Simulation summary

With r²SCAN+rVV10, we obtain for Sb(01-15) on SrCu2O2(101) a shortest distance across of 2.01 Å and an interface dipole of 1.24 eV.

With r²SCAN+rVV10 with HSE06 band edges, we obtain for the ZnGeN2(100)/MgSiN2(100) heterointerface a valence offset (film less substrate) of 0.505 eV and a conduction offset (film less substrate) of -1.82 eV.

Calculations on Sn(101) on Ta2Se3(10-1), fit 2 with r²SCAN+rVV10 yield a work of separation of 0.588 J/m², a shortest distance across of 2.88 Å and a contact potential of -0.177 eV.

With r²SCAN+rVV10, we obtain for TiTe2(0001) on LiI(111) (remark: this method failed a lab check: work of separation) a work of separation of 0.276 J/m².